{"compound": "BuSH adsorbed on α-cristobalite SiO2(101) with 2.4 OSiMe3 and 2.4 OH per nm²", "system": "coverage 0.61 per nm², intact", "method": "rev-vdW-DF2//r²SCAN+rVV10", "remark": "not checked against measurements; distant slab atoms move, so it may depend on the cell's size; one of several forms of this termination", "ΔE_ads (negative means binding) [eV]": -0.54}
{"compound": "Cl adatom on Si-terminated tetragonal MoSi2(112)", "method": "RPBE//rev-vdW-DF2", "remark": "the same calculation in rev-vdW-DF2 missed its lab check", "binding energy to the surface (negative if bound) [eV]": -3.45, "E_f (vs. HCl(g), H2(g)) [eV]": -1.25}
{"compound": "SiH4 on O/Mo(110) at an O precoverage of 8.0 atoms/nm²", "system": "1.12 nm² surface supercell", "method": "rev-vdW-DF2", "remark": "this method missed its lab check on clean surfaces; the layer rearranges into a higher form than its reference, and a lower one may exist; an adsorbed state may be short-lived; it may split as it lands", "binding energy to the surface (negative if bound) [eV]": -1.96, "ΔΔE_ads vs. clean surface (positive = weaker binding) [eV]": 0.49}
{"compound": "CH4 adsorbed on single-layer WS2 without a substrate", "system": "molecular adsorbate, areal density 0.72 nm⁻²", "method": "rev-vdW-DF2//r²SCAN+rVV10", "remark": "not checked against measurements", "ΔE_ads (negative means binding) [eV]": -0.12}
{"compound": "HBr adsorbate on an a-Si2N2O slab (areal densities in nm⁻²: NH2 = 1.7, OH = 3.4, NH = 3.4)", "system": "molecular adsorbate, areal density 0.85 nm⁻²", "method": "r²SCAN+rVV10", "remark": "not checked against measurements; one small patch, and a learned potential made the glass; the surface is metastable, as it has a lower form; at best metastable, as a reacted form is lower in r2SCAN+rVV10", "ΔE_ads (negative means binding) [eV]": -0.51}
{"compound": "HBr on clean Ru(0001)", "system": "molecular adsorbate, areal density 0.99 nm⁻²", "method": "RPBE", "remark": "the same calculation in r2SCAN+rVV10 missed its lab check; at best metastable, as a reacted form is lower in r2SCAN+rVV10", "ΔE_ads (negative means binding) [eV]": -0.01}
{"compound": "Si(nPr)Cl3 adsorbed on amorphous HfO2 with 6.7 OH per nm²", "system": "molecular adsorbate, areal density 0.84 nm⁻²", "method": "HSE06-D3//r²SCAN+rVV10", "remark": "not checked against measurements; one small patch, and a learned potential made the glass; at best metastable, as a reacted form is lower in r2SCAN+rVV10", "ΔE_ads (negative means binding) [eV]": -1.19}
{"compound": "Ti(OiPr)4 adsorbed on bare β-Ga2O3(010)", "system": "coverage 0.49 per nm², intact", "method": "RPBE-D3//r²SCAN+rVV10", "remark": "not checked against measurements; the surface is metastable, as it has a lower form", "ΔE_ads (negative means binding) [eV]": -3.65}
{"compound": "WF6 adsorbate on NH2/NH-terminated β-Si3N4(0001) (6.0 NH2 nm⁻², 6.0 NH nm⁻²)", "system": "molecular adsorbate, areal density 0.67 nm⁻²", "method": "RPA+rSE@PBEsol//r²SCAN+rVV10", "remark": "not checked against measurements", "ΔE_ads (negative means binding) [eV]": -0.82}
{"compound": "Hf(NMe2)4 adsorbed on bare rutile TiO2(110)", "system": "molecular adsorbate, areal density 0.87 nm⁻²", "method": "rev-vdW-DF2//r²SCAN+rVV10", "remark": "not checked against measurements; partly dissociated, with a bond stretched by over 18%; the gap nearly closes, so it's sensitive to the cell and method; depends on the slab's thickness; at best metastable, as a reacted form is lower in r2SCAN+rVV10", "ΔE_ads (negative means binding) [eV]": -2.10}
{"compound": "Si(OEt)4 adsorbed on fluorinated monoclinic ZrO2(-111), with 18.0 F per nm²", "system": "coverage 0.75 per nm², intact", "method": "RPBE-D3//r²SCAN+rVV10", "remark": "not checked against measurements; the surface is metastable, as it has a lower form; a bond of the surface opens", "ΔE_ads (negative means binding) [eV]": -2.24}
{"compound": "TaCl5/hydroxylated α-Al2O3(0001), bridging OH density 15.3 nm⁻²", "system": "molecular adsorbate, areal density 0.73 nm⁻²", "method": "RPBE-D3//r²SCAN+rVV10", "remark": "not checked against measurements; a bond of the surface opens", "ΔE_ads (negative means binding) [eV]": -1.32}